{"formula": "Na3Ba2Cu2", "sg": "#65", "xc": "rev-vdW-DF2", "calculated density [g/cc]": 3.24, "energy relative to competing phases [meV per atom]": 12, "density of states at the Fermi level [per eV per atom]": 0.62}
{"formula": "Zn2In2S5", "sg": "#186", "xc": "r2SCAN+rVV10", "bulk modulus B_0 [GPa]": 63}